DFT results

[HSE06] MnW2Co3Pt3Ni3 [P-1] (remark: doubtful): ΔE_mix vs. Pmmm MnCoPtNi and Pmmm WCoPtNi = -182.7 meV/atom
[HSE06] tetragonal LiAu3Lu4 [P4/mmm]: lowest ω_opt(Γ) (< 0 if imaginary) = 37.04 1/cm
[HSE06] Sc2ZrN [Immm]: enthalpy of formation = -0.98 eV/atom
[r²SCAN] orthorhombic V3WC4 [Pmm2], on the lattice of WMo3C4: DOS near EF (about ±0.2 eV) = 0.950 states/eV per atom
[r²SCAN] hexagonal Al3Ni2La [P6/mmm]: intrinsic resistivity at 300 K = 25.9 μΩ·cm
[PBEsol] tetragonal SrBa4O5 [I4/m], +2.25% shear strain between [110] and [001]: computed lowest direct bandgap = 1.985 eV
[PBEsol] tetragonal GaZn2Sc [P4/mmm]: enthalpy of formation = -0.40 eV/atom
[LDA] Rb3SeO4H [P-43m]: ε(0) = 5.7
[WC] tetragonal CdMgSe2 [P-4m2]: computed Eg = 1.25 eV
[PBEsol] ScAg2In4 [P4/mmm]: lowest ω_opt(Γ) (< 0 if imaginary) = 53.96 1/cm, ρph(300 K) in the ab plane = 15.43 μΩ·cm, phonon resistivity ρph parallel to c at T = 300 K = 18.46 μΩ·cm, electron-phonon mass enhancement parameter λ = 0.347, average distance an electron travels between collisions at 300 K = 10.57 nm
[PET-OMat-S (machine-learned potential)] orthorhombic AuMgCsS2 [Cmme] (remark: without LO-TO splitting): ω_max(Γ) = 355 1/cm
[PBEsol] CsKAuSb [Ama2] (remark: doubtful): relative permittivity εr (electronic contribution, averaged over directions) = 7.713, direction-averaged n(0) = 2.777
[HSE06+D3(BJ)] rhombohedral VSnS4 [R3m], on the lattice of SnMoS4: computed Eg = 0.00 eV
[PBEsol] orthorhombic BiSr2Sb2 [Immm], on the lattice of Ba2BiSb2: DOS near EF (about ±0.2 eV) = 0.441 states/eV per atom
[HSE06] tetragonal CoW2Ta3 [P4/mmm], on the lattice of Ta3W2Mo: computed Eg = 0.00 eV
[TASK] ZrMnCoGe [F-43m]: computed Eg = 0.27 eV